With r²SCAN+rVV10, we obtain for (CH3C5H4)Pt(CH3)3 adsorbed on a bare Al(111) slab (not dissociated, surface concentration 0.91E14 cm-2) (remark: at best metastable, as a reacted form is lower in r2SCAN+rVV10; some Bader basins are ill defined) a net Bader charge of the adsorbate of -0.03 e.